GaAl$_5$Cu$_2$Ir$_8$ in Amm2 / HSE06 hybrid DFT / formation energy: -0.80 eV/atom
BiHfSr$_2$O$_6$ in C2/m / SevenNet-0 (machine-learned potential) / formation energy: -2.60 eV/atom
Ga$_4$InMgO$_8$ in F$\bar{4}$3m / DFT (PBEsol) / formation energy: -1.94 eV/atom
SnPb$_3$S$_4$ in P2$_1$/m / PET-MAD-S 1.6 (machine-learned potential) / formation energy: -0.64 eV/atom
AlMo$_2$Nb$_2$C$_3$ in P6$_3$/mmc / DFT (PBEsol) / formation energy: -0.45 eV/atom
NaAuPbSe2 in P2/c / DFT (PBEsol) / formation energy: -0.52 eV/atom
RuFeSc$_{10}$ in P$\bar{1}$ / PET-OMat-S (machine-learned potential) / formation energy: -0.12 eV/atom
ordered CdS$_{0.2}$Se$_{0.8}$ in I$\bar{4}$ / DFT (PBEsol) / formation energy: -0.58 eV/atom
InAlCr$_2$Se$_6$ in Cm / MS-B86bl (remark: doubtful: it includes the strain energy of another functional's geometry) / formation energy: -0.62 eV/atom
Al$_2$Ga$_4$PSb$_5$ in R3 / WC (remark: doubtful: it includes the strain energy of another functional's geometry) / formation energy: -0.14 eV/atom
LiLuSTe in P3m1 / r2SCAN meta-GGA / formation energy: -1.75 eV/atom
WMoRh$_2$O$_{10}$ in Pmm2 / DFT (PBEsol) (remark: doubtful) / formation energy: -1.40 eV/atom
Ga$_3$BNAs$_3$ in Cm / r2SCAN meta-GGA / formation energy: -0.14 eV/atom
AlBiSe in P21/m, sheet, 1 layer / rVV10 / formation energy: -0.31 eV/atom
rhombohedral Ir4BiSb3Se4 in R3 / BLYP (remark: doubtful: it includes the strain energy of another functional's geometry) / formation energy: -0.16 eV/atom
triclinic RbSnSe2S in P-1 / DFT-LDA (remark: doubtful: it includes the strain energy of another functional's geometry) / formation energy: -0.68 eV/atom